{"formula": "TiSi2", "sg": "Fddd", "case": "F migration by the interstitial mechanism", "xc": "RPBE on rescaled r2SCAN geometries", "remark": "not checked against measurements", "migration barrier for diffusion in three dimensions (without zero-point energy) [eV]": 0.48, "migration barrier for diffusion in three dimensions (with zero-point energy from r2SCAN) [eV]": 0.48}
{"formula": "NiSi", "sg": "Pnma", "case": "S interstitial migration, in its equilibrium configuration S kicks out a host Ni atom and occupies its site", "xc": "r²SCAN", "remark": "not checked against measurements; the small cell strains the saddle, raising its energy; an unconverged hop may be higher; a lower path may have been missed", "migration barrier for diffusion in three dimensions (without zero-point energy) [eV]": 1.56, "migration barrier for diffusion in three dimensions (with zero-point energy) [eV]": 1.56}
{"formula": "Ir", "sg": "Fm3̄m", "case": "Br interstitial migration", "xc": "r²SCAN", "remark": "not checked against measurements; the small cell strains the interstitial, raising its energy; the small cell strains the saddle, raising its energy", "migration barrier for diffusion in three dimensions (without zero-point energy) [eV]": 1.34, "migration barrier for diffusion in three dimensions (with zero-point energy) [eV]": 1.32}